| formula | symmetry | case | method | defect formation energy [eV] |
|---|---|---|---|---|
| tetragonal ordered MgSn0.5Si0.5N2 | I-4, no. 82 | neutral Sn on the Si site, 32-atom cell, from the pure elements | PBEsol | 3.79 |